First-principles data

Task: estimate the r2SCAN result for Mn10Ge3Si3 [P-62m].
Answer: V/N 13.3 Å³ per atom

Q: What does HSE06 give for C4H6S4 [P2_1/c]?
A: The calculated bandgap energy is 1.80 eV.

Task: estimate the r2SCAN+rVV10 shifted to the HSE06 gap result for CsHoS2 [R-3m].
Answer: no(589 nm) 2.29 and n (E ∥ c, λ = 589 nm) 2.23

Q: What does HSE06 give for NaScP2O7 (sodium scandium pyrophosphate) [P2_1/c]?
A: The calculated bandgap energy is 7.14 eV.

Task: estimate the r2SCAN+U+rVV10 result for CsMgFe2Cl8 [P-1].
Answer: magnetic moment 0.00 Bohr magnetons per atom

Q: What does r2SCAN give for Na2ZrGeS5 [Cmc21]?
A: The mean Bader effective charge QB of Na is 0.88 e, the mean Bader effective charge QB of Zr is 2.14 e, the mean Bader effective charge QB of Ge is 1.39 e and the mean Bader effective charge QB of S is -1.06 e.

Task: estimate the r2SCAN+U result for Pu2ICl3 [C2/m].
Answer: formation energy relative to the convex hull 32 meV atom⁻¹ and volumetric mass density 5.13 g/cm³

Q: What does r2SCAN give for α-bismuth tetratitanate?
A: The single-crystal elastic constant C44 is 83.4 GPa, the single-crystal elastic constant C55 is 63.7 GPa, the single-crystal elastic constant C66 is 59.7 GPa, the single-crystal elastic constant C15 is -3.8 GPa, the single-crystal elastic constant C25 is -16.7 GPa and the single-crystal elastic constant C35 is -5.5 GPa.

Task: estimate the r2SCAN+rVV10 result for C14H10Cu2N6O [Pc].
Answer: calculated bandgap energy 1.10 eV

Task: estimate the r2SCAN+rVV10 result for Sr4Ga2Bi5 [P2/m].
Answer: DOS at EF 0.37 per eV per atom

Task: estimate the r2SCAN+rVV10 shifted to the HSE06 gap result for (N2H5)(N5) [P21/c].
Answer: direct optical absorption onset E_onset at 1 μm⁻¹ 6.83 eV, calculated absorption onset energy minus bandgap 0.09 eV, direct optical absorption onset E_onset at 10 μm⁻¹ 7.58 eV, direct absorption coefficient at 589 nm 0.00 per μm and ideal solar cell efficiency for a 0.5 μm thick absorber with direct absorption only 0.0 %

Task: estimate the HSE06 result for Pd8Cu2Se [Immm].
Answer: calculated bandgap energy 0.00 eV

Q: What does r2SCAN give for Y3Pd3InAl2 [Amm2]?
A: The V/N is 20.5 Å³ per atom.

Q: What does r2SCAN give for Zr4Al11Si [Pmmm]?
A: The single-crystal elastic constant C44 is 86.9 GPa, the single-crystal elastic constant C55 is 86.8 GPa and the single-crystal elastic constant C66 is 105 GPa.

Task: estimate the r2SCAN result for NiAuAl [I4mm].
Answer: EFG tensor eigenvalue Vzz for Ni -1.11 ×10²¹ V/m², asymmetry parameter η of the Ni EFG tensor 0.00, Ni quadrupolar coupling constant CQ (absolute value) 4.35 MHz, highest Ni NQR frequency 2.17 MHz, EFG tensor eigenvalue Vzz for Al 1.01 ×10²¹ V/m² and asymmetry parameter η of the Al EFG tensor 0.00

Q: What does r2SCAN give for Li10B14O25Cl2 [F23]?
A: The bulk-to-shear modulus ratio is 1.32, the longitudinal elastic wave velocity (vl) is 9.09 km s⁻¹, the shear sound velocity is 5.58 km s⁻¹, the mean sound velocity vm is 6.16 km s⁻¹, the Debye characteristic temperature is 893 K and the minimum lattice thermal conductivity κ_min is 2.7 W m⁻¹ K⁻¹.

Q: What does r2SCAN+rVV10 give for AgAu2AlTe4 [I-42m]?
A: The reflectance trough wavelength is 610 nm and the dip reflectance is 6 %.

Q: What does r2SCAN give for LaZn3 [R-3m]?
A: The hyperbolic window width is 0.00 eV and the average interband dielectric loss factor ε″ over the 800–2500 nm band is 51.

Task: estimate the HSE06 result for CsAg2Sc3Te6 [C2/m].
Answer: calculated bandgap energy 0.94 eV

Task: estimate the r2SCAN result for Ba2PtSn3 [Pmm2].
Answer: abs. cross section per particle volume (small sphere in water, 400–700 nm) 15 μm²/μm³ and abs. cross section per particle volume (small sphere in water, 700–1350 nm) 5.0 μm²/μm³

Q: What does r2SCAN+rVV10 give for Cd2PAt [I-42d]?
A: The V/N is 32.6 Å³ per atom.

Task: estimate the r2SCAN shifted to the HSE06 gap result for BaBi6O4(AsO4)4 [P-1].
Answer: long-wavelength limit of the optical refractive index n∞ 2.06, high-frequency dielectric constant ε∞ 4.25, refractive index n (λ = 589 nm) 2.12, long-wavelength birefringence 0.042, Δn at 589 nm 0.047 and V-number 28

Q: What does r2SCAN give for Ti2MoRh [P4/mmm]?
A: The reflectance trough wavelength is 740 nm and the dip reflectance is 58 %.

Task: estimate the r2SCAN+rVV10 result for Tl2CdBr3F [Immm].
Answer: formation energy from the elements -1.27 eV per atom